| crystal | space group | system | functional | remark | magnetic moment [μB/atom] |
|---|---|---|---|---|---|
| orthorhombic SrMnOF4 | #43 | - | DFT-r2SCAN | - | 0.43 |
| olivine lithium iron arsenate | #62 | - | DFT-PBEsol | not the ground state | 0.57 |
| rhombohedral FeInO3 | #155 | - | AM05 | - | 0.00 |
| cubic FePdAgIn | #216 | - | LAK | - | 0.82 |
| orthorhombic Eu2Pd2Al | #43 | - | PBE+U | - | 2.87 |
| triclinic Ni4HCl | #2 | using the V4HCl cell parameters | DFT-PBEsol | - | 0.42 |
| orthorhombic HfTaTi2O8 | #47 | - | DFT-r2SCAN | - | 0.07 |
| rhombohedral Ta4OsFe2Ir | #166 | uniaxially strained by -3.6% along [0001], zero transverse strain | DFT-PBEsol | - | 0.43 |
| AgCo2Ni | Pmm2 | on the lattice of RhCo2Ni | DFT-r2SCAN | - | 1.09 |
| cubic YCu2Er | #225 | - | DFT-r2SCAN | - | 0.71 |
| rhombohedral InFe3O6 | #146 | ε_biax = +2% in the (0001) plane | PBEsol+U | - | 0.50 |
| orthorhombic iron oxyfluoride (FeOF) | #31 | ε_biax = -1.2% in the (001) plane | PBEsol+U | - | 0.00 |